First-principles data

At the r2SCAN level, the (100) facet of CsO2Cl [Cmcm] (16.2 Å film) shows a mean NN distance of 1.952 Å, a height difference between the highest and lowest nuclei in the film of 15.54 Å and a shortest interatomic distance of 1.558 Å.
At the PBEsol level, a (010) slab of Hf2S3 (about 11 Å thick, with Te for the outermost S) shows a mean NN distance of 2.521 Å, a distance between the outermost atomic planes of 9.870 Å and a distance from a substituent to the closest unsubstituted atom of the slab of 2.731 Å.
According to r2SCAN, the (010) facet of Hf3Ti2C5 [Immm] (4.5 Å film) has a mean NN distance of 2.145 Å, a height difference between the highest and lowest nuclei in the film of 2.384 Å and a shortest interatomic distance of 2.059 Å.
At the r2SCAN level, the (100) surface of Ni4Zn3Ge [I4/mmm] (5.7 Å film) shows a mean NN distance of 2.413 Å, a height difference between the highest and lowest nuclei in the film of 4.270 Å and a shortest interatomic distance of 2.317 Å.
At the PBEsol level, the (110) facet of V3Se4 [C2/m] (12.8 Å film) (remark: not the ground state) shows a mean NN distance of 2.405 Å, a height difference between the highest and lowest nuclei in the film of 12.12 Å and a shortest interatomic distance of 2.328 Å.
According to HSE06, the (010) facet of orthorhombic-II hafnium(IV) oxide (4.9 Å film) has a mean NN distance of 2.005 Å, a height difference between the highest and lowest nuclei in the film of 4.944 Å and a shortest interatomic distance of 1.917 Å.
According to r2SCAN, the (110) surface of ZrGe [Pnma] (6.8 Å film) has a mean NN distance of 2.630 Å, a height difference between the highest and lowest nuclei in the film of 5.812 Å and a shortest interatomic distance of 2.544 Å.
At the HSE06 level, the (001) facet of α-cristobalite silicon(IV) oxide (8.8 Å film) shows a mean NN distance of 1.578 Å, a height difference between the highest and lowest nuclei in the film of 8.012 Å and a shortest interatomic distance of 1.509 Å.
According to r2SCAN, the (110) facet of Tl2RuCl2Br4 [C2/m] (11.3 Å film) has a mean NN distance of 2.618 Å, a height difference between the highest and lowest nuclei in the film of 8.881 Å and a shortest interatomic distance of 2.291 Å.
At the PBEsol level, a (110) slab of W6Ag (about 8 Å thick ({521} on the underlying cubic axes), with Ta for the outermost W) shows a mean NN distance of 2.578 Å, a distance between the outermost atomic planes of 7.271 Å and a distance from a substituent to the closest unsubstituted atom of the slab of 2.554 Å.
At the r2SCAN level, the (001) facet of Cu2Al [Cmcm] (8.5 Å film) shows a mean NN distance of 2.524 Å, a height difference between the highest and lowest nuclei in the film of 6.569 Å and a shortest interatomic distance of 2.510 Å.
According to HSE06, the (010) facet of Cu2HgGeS3Te [Cm] (7.9 Å film) has a mean NN distance of 2.299 Å, a height difference between the highest and lowest nuclei in the film of 7.749 Å and a shortest interatomic distance of 2.156 Å.
At the r2SCAN level, a freestanding sheet of Hf4S4Te3Se shows a mean NN distance of 2.629 Å, a distance between the outermost atomic planes of 3.679 Å, a unit-cell parameter a of 7.591 Å, a unit-cell parameter b of 13.07 Å, a mean separation ⟨d⟩ between tellurium and its 3 closest neighbors of 2.899 Å and a mean separation ⟨d⟩ between selenium and its 3 closest neighbors of 2.683 Å.
According to r2SCAN, the (10-10) facet of ZrTiSn [P-62m] (19.3 Å film) has a mean NN distance of 2.827 Å, a height difference between the highest and lowest nuclei in the film of 17.70 Å and a shortest interatomic distance of 2.702 Å.
According to r2SCAN, the (100) surface of Hf4TiC5 [I4/m] (14.4 Å film) has a mean NN distance of 2.202 Å, a height difference between the highest and lowest nuclei in the film of 13.78 Å and a shortest interatomic distance of 2.060 Å.
At the r2SCAN level, the (001) facet of MgPd2 [Pnma] (4.1 Å film) shows a mean NN distance of 2.595 Å, a height difference between the highest and lowest nuclei in the film of 2.557 Å and a shortest interatomic distance of 2.522 Å.